Computed values

Tm2Ti2O7 [Fd-3m]; r2SCAN (remark: 4f levels left out); computed E_g: 3.2 eV
zinc manganese tantalum oxide (Zn₂MnTa₂O₈) [No. 15]; HSE06; computed E_g: 4.3 eV
iron oxide (Fe₃O₄) [No. 63]; r2SCAN+U; computed E_g: 1.1 eV
intermetallic Co₁₃Ni₂ [No. 2]; r2SCAN; computed E_g: 0.0 eV
pyrochlore Cd₂Sb₂O₇; QSGW; computed E_g: 3.8 eV
cesium bismuth fluoride (CsBiF₆) [No. 148]; an optimally tuned hybrid with spin-orbit coupling; computed E_g: 7.8 eV
CsGdSiS4 [P212121]; HSE06; computed E_g: 3.9 eV
Cu2 Ge1 S1 Te2 [No. 9]; HSE06; computed E_g: 0.1 eV
Ag1 As1 O3 [No. 148]; HSE06; computed E_g: 2.2 eV
Co₂(HPO₂S)(HPO₃)·2H₂O [No. 29]; HSE06; computed E_g: 4.5 eV
Cu10 Hg3 S20 Sn5 Zn2 [No. 5]; HSE06; computed E_g: 0.9 eV
LiPrW2O8 [P-1]; HSE06 (remark: 4f levels left out); computed E_g: 5.0 eV